Calculations on CCHC(CC)CHCHCC(a) → CCHCCHCHCC(a) + C2(a) on the ruthenium (0001) surface with rev-vdW-DF2 (remark: not checked against measurements) yield a reaction energy for separately adsorbed reactants and products of 0.14 eV.